{"formula": "CH3CH(C)NC(CH3)N on Co(0001)", "xc": "r2SCAN+rVV10//rev-vdW-DF2", "remark": "the same calculation in rev-vdW-DF2 missed its lab check", "energy of formation from CH4(g), NH3(g) and H2(g) [eV]": 6.10}
{"formula": "amorphous In-Ga-Zn-O (In:Ga:Zn = 3:1:2)", "case": "O atom (bonded to 3 In and 1 Zn at 1.92 to 2.40 Å), defect-free, quenched sample 1", "xc": "HSE06 on r2SCAN geometries", "remark": "such values missed their lab check; a learned potential made the glass", "¹⁷O QCC (C_Q) [MHz]": -2.70}